How well do first-principles methods describe NaH2PO4·H2O (Pna21)?

### Density
| source | value | notes |
|---|---|---|
| expt. | 2.04 g/cm³ | orthorhombic |
| expt. | 2.07 g/cm³ | 288 to 298 K |
| DFT (r2SCAN) | 2.11 g/cm³ | calculated |

### Formation energy
| source | value | notes |
|---|---|---|
| expt. | -438.1 kcal/mol for NaH2PO4(H2O), or -1.727 eV/atom | formation enthalpy, 298 K |
| DFT (r2SCAN) | -1.682 eV/atom | calculated |